Calculated properties

Task: estimate the MACE-MPA-0 (machine-learned potential) result for Pt₂Si₃ in P6₃/mmc, hexagonal (under biaxial strain of -2.25% in the (0001) plane, other dimensions fixed).
Answer: strain energy 19.18 meV atom⁻¹ and mean in-plane normal stress in the tension-positive convention -8.922 GPa

Task: estimate the PET-OMAD-S (machine-learned potential) result for Al₃PAs₂ in P3m1, trigonal ((0001)-plane biaxial strain: +1.2%).
Answer: strain energy 3.038 meV atom⁻¹ and mean in-plane normal stress in the tension-positive convention 1.817 GPa

Task: estimate the MACE-MPA-0 (machine-learned potential) result for Sr₂TiNbO₆ in P4/mmm, tetragonal (-1.6% uniaxial deformation along [100]).
Answer: strain energy 3.144 meV atom⁻¹ and longitudinal stress in uniaxial tension (+) or compression (−) -4.970 GPa

Task: estimate the PET-MAD-S 1.6 (machine-learned potential) result for Al₂SnWO₈ in Cm, monoclinic (under +2.25% shear between [100] and [010]).
Answer: strain energy 1.091 meV atom⁻¹ and τ 1.318 GPa

Q: What does SevenNet-l3i5 (machine-learned potential) give for a sheet of P (-0.8% biaxial strain in its plane)?
A: The strain energy is 1.007 meV atom⁻¹ and the avg. in-plane σ2D (tension > 0) is -0.552 N/m.

Task: estimate the EAM (force field) result for Pt₃NiAl₄ in R3, rhombohedral ((0001)-plane biaxial strain: -0.5%).
Answer: strain energy 0.332 meV atom⁻¹ and mean in-plane normal stress in the tension-positive convention -0.629 GPa

Task: estimate the GGA-PBE result for Ag₂CuSn in P2₁/m, monoclinic ((001)-plane biaxial strain: -2.4%) (remark: doubtful).
Answer: strain energy 3.964 meV atom⁻¹

Task: estimate the GFN1-xTB (tight binding) result for GeBi4Te7 in P-3m1 (-1.5% biaxial strain in the (0001) plane).
Answer: strain energy 2.049 meV atom⁻¹ and mean in-plane normal stress in the tension-positive convention -0.775 GPa